amorphous oxide of In and Zn in the atomic ratio 1:5, O atom (of a hydroxyl; neighbours Zn at 2.04 Å (which has 4 O), Zn at 2.06 Å (4 O), In at 2.47 Å (6 O); H at 0.989 Å; 0.99 Å from the defect) at interstitial H (charge +1; as a hydroxyl; nearest metals Zn at 2.4 Å, Zn at 2.4 Å, Zn at 2.5 Å, In at 2.7 Å and Zn at 2.7 Å) by r2SCAN with half a core hole (remark: such values missed their lab check; a learned potential made the glass) → O K-edge absorption onset shift relative to the same atom without the defect 1.87 eV, shift of the intensity-weighted mean energy of the O K-edge absorption vs. the same atom with the defect absent 1.47 eV
amorphous SiO2 with one OH group per six Si atoms (Si36O75H6 model), reaction Si-O + HBr → Si-Br + H-O of one molecule with one Si-O bond, at one 1.61 Å bond picked as typical, with the attacked Si bonded to 4 O, and the leaving O to 2 Si at an angle of 156° to the bond, in the product by r2SCAN+rVV10 (remark: the glass is a bond-switching model) → atoms-in-molecules (AIM) charge on the Si undergoing attack 3.14 e, Bader charge q(O) of the leaving atom -1.45 e, net atomic charge of the molecule's Br from Bader analysis -0.66 e, net atomic charge of the transferred H from Bader analysis 0.65 e
homogeneous gas reaction SiCl(CH3)3 + GeH2 → CH3Si(CH3)2GeH2Cl (bond insertion) by transition-state theory with Eckart tunneling on ωB97M-V//ωB97X-D3(BJ) (remark: this method missed its lab check on rates; may be far slower at low pressure) → log10(k∞/k_coll) at 100 °C -8.5, log10(k∞/k_coll) at 200 °C -7.7, log10(k∞/k_coll) at 300 °C -7.2, log10(k∞/k_coll) at 400 °C -6.9
amorphous oxide of Ga and Zn in the atomic ratio 1:2, Ga atom (with a share of the trapped electrons; neighbours O at 1.89, 2.01 and 2.04 Å; nearest metal Zn at 2.61 Å; 1.65 Å from the defect) at an O vacancy holding one H (charge -1; as H on metal; the missing O was bonded to 1 Ga and 3 Zn; nearest metals Ga at 1.7 Å, Zn at 1.9 Å, Zn at 2.1 Å, Zn at 2.3 Å and Ga at 3.5 Å) by DFT (r2SCAN) (remark: such values missed their lab check; a learned potential made the glass; metals trap two of the electrons, and in HSE06 such forms are almost never as stable as charge +1) → quadrupole interaction constant C_Q of the ⁷¹Ga nucleus -27.1 MHz, asymmetry parameter η of the electric field gradient tensor 0.70
single H-for-Si substitution 3.8 Å under the mixed Co–Si termination of CoSi2(110) by rev-vdW-DF2 (remark: this method missed its lab check on pure metals) → E_sub(H_Si), references ½ H2 gas and solid Si 2.03 eV
bare monoclinic ZrO2(-111), O atom (bonded to O and 2 Zr of the surface) of adsorbed atomic O, coverage 0.75 per nm² by HSE06 ΔSCF on r2SCAN+rVV10 geometries (remark: not checked against measurements; less sure, as electrons probably drifted into a level that the hole pulls down) → ΔEB(O 1s) relative to O bound to 2 H in H2O(g) -2.20 eV
amorphous Ga-Zn oxide (Ga:Zn = 1:1), O atom (bonded to 2 Ga and 1 Zn; 3.16 Å from the defect) at an O vacancy holding one H (charge +1; as H on metal; the missing O was bonded to 2 Ga and 1 Zn; nearest metals Ga at 1.8 Å, Zn at 2.0 Å, Ga at 3.1 Å, Ga at 3.5 Å and Zn at 3.6 Å) by DFT (r2SCAN) (remark: such values missed their lab check; a learned potential made the glass; the sign means little, as η is near 1) → ¹⁷O NMR quadrupolar coupling parameter C_Q -4.87 MHz, asymmetry parameter η of the electric field gradient tensor 0.91
the gas-phase dissociation Hf(iPr)(NMe2)3 → Hf(NMe2)3 + iPr by r2SCAN-D4//ωB97X-D3(BJ) (remark: not checked against measurements) → bond strength (BDE, 0 K) 2.75 eV
amorphous In-Zn oxide (In:Zn = 1:3), O atom (bonded to 2 In and 2 Zn at 1.97 to 2.34 Å), defect-free, quenched sample 5 by DFT (r2SCAN) (remark: such values missed their lab check; a learned potential made the glass) → ¹⁷O NMR quadrupolar coupling parameter C_Q -1.99 MHz, asymmetry parameter η of the electric field gradient tensor 0.56
Ti(CH3)2Cp2 adsorbed on Si-terminated C54-TiSi2(111) precovered with 5.5 I per nm², 1.82 nm² cell by rev-vdW-DF2 (remark: the surface itself rearranges) → net QTAIM charge on the adsorbate -0.05 e, adsorbate-induced work function change 0.13 eV, highest harmonic wavenumber of the adsorbate 3161 cm^-1
amorphous oxide of In and Zn in the atomic ratio 2:1, In atom (bonded to 6 O; 3.47 Å from the defect) at interstitial H (charge -1; as a hydroxyl; nearest metals Zn at 2.3 Å, In at 2.5 Å, In at 2.7 Å, In at 2.8 Å and In at 2.9 Å) by DFT (r2SCAN) (remark: such values missed their lab check, which had only other elements; a learned potential made the glass; it may ionize in a larger cell; metals trap two of the electrons, and in HSE06 such forms are almost never as stable as charge +1) → ¹¹⁵In quadrupole coupling C_Q (eQV_zz/h) 189 MHz, asymmetry parameter η of the electric field gradient tensor 0.51
the reaction AlH(CH3)2* → Al(CH3)2* + H* on Al/Ir-terminated IrAl(110) precovered with 7.8 CH3 per nm², 1.02 nm² cell by harmonic transition-state theory on r2SCAN+rVV10//rev-vdW-DF2 (remark: the same calculation in rev-vdW-DF2 missed its lab check on clean surfaces' barriers; the surface itself rearranges; the layer rearranges into a higher form than its reference, and a lower one may exist; any barrier to entering the layer is left out) → log10 of the reactive uptake coefficient at 300 °C, excluding site blocking by the layer -5.0
Ga vacancy with added 3 H near the interface of amorphous Al2O3 on β-Ga2O3(-201), 2.3 Å into the β-Ga2O3 from interface 1 by hybrid DFT (HSE06) (remark: one site in one model) → net spin moment, q = 0 0.00 μB
OH-terminated m-HfO2(-111) (terminal OH: 2.3 nm⁻², bridging OH: 2.3 nm⁻²), surface O atom (bonded to 3 Hf, and to Zr of the adsorbate; 1.5 Å below the adsorbate-free surface's top heavy atom) beside the adsorbed product of the step O-H* + O-Zr(C5H5)(NMe2)2* → (O)2Zr(C5H5)(NMe2)* + HNMe2 (earlier: ZrCp(NMe2)3 binds at O-H and loses NMe2 as HNMe2), coverage 0.76 per nm² by HSE06 ΔSCF on r2SCAN+rVV10 geometries (remark: its lab check passed, but had no case like this; the product may have lower forms) → O 1s binding energy (referenced to the vacuum level of the adsorbate-free surface, calibrated to one measured line) 535.22 eV, ΔBE(O 1s) vs. the substrate peak 0.02 eV
4H-silicon carbide in P63mc, Si on the C site next to a C vacancy, on the hexagonal site of C and the quasi-cubic site of C, net spin 1 μB at charge +1 and 0 μB at charge 0, in a metastable form at charge +1 by DD-r2SCAN (remark: such values missed their lab check) → photoluminescence linewidth at 0 K for recombination of a conduction-band electron with the defect in charge state +1 0.38 eV, free-to-bound emission linewidth at 0 K (hole capture in charge state 0) 0.38 eV
the gas-phase ligand exchange HfH2(CH3O)2 + SiH4 → HfH3(CH3O) + SiH3OCH3 by transition-state theory with Eckart tunneling on ωB97M-V//ωB97X-D3(BJ) (remark: not checked against measurements) → log10 of the high-pressure-limit rate constant (cm³ molecule⁻¹ s⁻¹) at 100 °C -25.8, log10 of the high-pressure-limit rate constant (cm³ molecule⁻¹ s⁻¹) at 200 °C -22.2, log10 of the high-pressure-limit rate constant (cm³ molecule⁻¹ s⁻¹) at 300 °C -20.2, log10 of the high-pressure-limit rate constant (cm³ molecule⁻¹ s⁻¹) at 400 °C -19.1
bare hexagonal La2O3(0001) surface, N atom (bonded to 2 C, and to La of the surface) of intact adsorbed pyridine, coverage 0.83 per nm² by r2SCAN on r2SCAN+rVV10 geometries (remark: a little less sure, as it converged slowly) → Bader charge of N with the core hole (hole charge included) -1.19 e, number of electrons gained by the adsorbate on core-hole formation from Bader analysis, which overestimates the charge transfer 0.23
gas-phase dissociative electron attachment e⁻ + Ta(NEt)Cl3 → Ta(NEt)Cl2 + Cl⁻ by CCSD(T)//ωB97X-D3(BJ) (remark: not checked against measurements) → 0 K thermochemical threshold energy 1.35 eV
α-cristobalite SiO2(101) surface with 4.9 single silanol groups per nm², band of the O-H stretch of weakly hydrogen-bonded OH bonded to Si (the 2nd highest in wavenumber of 3 such; one mode per cell) at the reacting site after the step Hf-O-H* + HfCl4 → Hf-O-HfCl3* + HCl (earlier: HfCl4 binds at O-H and loses Cl as HCl, then H2O replaces the grafted group's Cl with OH, releasing HCl (three times)), 1.6 nm² cell by DFT (PBEsol) (remark: not checked against measurements; the product may have lower forms; rough, from few k-points) → total in-plane IR intensity per cell (both components added) 480 km/mol
In vacancy near the interface of pseudomorphic In0.5Ga0.5As on InP(001), 0.8 Å into the InP from interface 1, at a site bonded to 2 As + 2 P by DFT (r2SCAN) (remark: one site in one model; a broken-symmetry spin state; the same calculation in HSE06 missed its lab check) → effective electron correlation energy, U_eff, of the defect in charge state -2 0.42 eV
Si(100)-(2×1), with one NH2 and one H on each dimer, and every NH2 on the same side of the row, Cl atom (bonded to 3 F, and to N of the surface) of intact adsorbed ClF3, coverage 0.85 per nm² by r2SCAN ΔSCF on r2SCAN+rVV10 geometries (remark: not checked against measurements; at best metastable, as a reacted form is lower; less sure, as electrons probably drifted into a level that the hole pulls down) → ΔEB(Cl 2p3/2) relative to Cl bound to 3 F in ClF3(g) -5.84 eV, Cl 2p3/2 final-state shift (screening part only) vs. Cl bonded to 3 F in ClF3(g) -3.54 eV
(0001)-oriented β-Si3N4 with surface concentrations of 6.0 × 10¹⁴ NH2/cm² and 6.0 × 10¹⁴ NH/cm², C atom (in a molecule with no bond to the surface; bonded to 2 H and 2 C; one of 2 alike) of intact adsorbed Ru(EtCp)2, coverage 0.67 per nm² by PBEsol ΔSCF on r2SCAN+rVV10 geometries (remark: its lab check passed, but had no case like this) → C 1s binding energy (referenced to the vacuum level of the adsorbate-free surface, calibrated to one measured line) 289.40 eV
a-Si2N2O slab carrying 1.7 NH2, 3.4 OH and 3.4 NH per nm² of surface, etch step (*NH)(*O)SiF2 + HF(g) → (*O)SiF3···*NH2 (HF adding across the Si-N back bond, with a neighbouring group of the surface as the proton's relay; once the site has reacted with 1 HF), at the Si that starts bonded to F at 1.58, F at 1.60, O at 1.62 and N at 1.68 Å, 1.18 nm² cell by transition-state theory on r2SCAN+rVV10 (remark: this method missed its lab check on barriers; a higher saddle may lie on the way; its edge-sharing tetrahedra may be unusually reactive; one patch of a glass that a learned potential made; one site of one small amorphous model; the surface is metastable, as it has a lower form) → log10 of the elementary-step rate per free surface site in s⁻¹ from the gas at p = 1 Torr and T = 250 °C 0.1, log10 of the elementary-step rate per free surface site in s⁻¹ from the gas at p = 1 Torr and T = 600 °C 0.7, common logarithm of the rate coefficient in s⁻¹ for crossing the barrier from the adsorbed state at 25 °C -7.9, common logarithm of the rate coefficient in s⁻¹ for crossing the barrier from the adsorbed state at 250 °C 0.7, common logarithm of the rate coefficient in s⁻¹ for crossing the barrier from the adsorbed state at 600 °C 5.2
bixbyite indium oxide in Ia-3, Se at the O position, charge +1, spin 1/2, about C1 symmetry, nucleus: In with 6 O at 2.12 to 2.25 Å, 3.51 Å from the atom with the most spin by hybrid DFT (HSE06) (remark: this charge is never the stable one) → ¹¹⁵In nuclear quadrupole coupling constant 114 MHz, ηQ 0.86, ∫(ρ↑ − ρ↓) dV over the atom's Voronoi cell -0.004 electrons, site-projected net spin of s character (PAW sphere) -0.002 electrons, p contribution to the site's PAW-sphere spin magnetisation -0.002 electrons